Computed values

formula; symmetry; method; lowest q = 0 optical phonon frequency ν_opt (minus sign if imaginary) [cm⁻¹]
TaNbVN3; Amm2, #38; GGA-PBEsol; 167.0
CuGa3Bi2Se2; P-4m2, #115; HSE; 31.92